Computed values

- amorphous Al2O3 with 7.2 F per nm², top Al atom (originally bonded to 2 O and 2 F) carrying 3 OCH3 (the surface has 3 F fewer), 1.11 nm² cell: r2SCAN+rVV10 (remark: a state may be metastable; one patch of a glass that a learned potential made; the surface is metastable, as it has a lower form) Bader atomic charge of Al 2.58 e, total ligand charge from Bader analysis -2.58 e, outward movement of the Al atom 0.68 angstrom, shortest bond distance from the Al atom to the surface 1.75 angstrom, CN of Al to the surface (remaining bonds, excluding ligands) 1